Simulation summary

compound	symmetry	case	method	remark	added lattice thermal resistivity Δ(1/κL) at 300 K [m K/kW]
β-Si3N4	P63/m	Ga on Si's site, neutral, 1 unpaired electron, 1e20 defects/cm³, averaged over directions	r2SCAN + T-matrix and Boltzmann transport	this method missed its lab check; leaves out scattering by the defect's spin or reorientation; may not be converged in the phonon mesh; this method makes the pure crystal's conductivity far too high; sensitive to a small gap between the defect's levels	7.5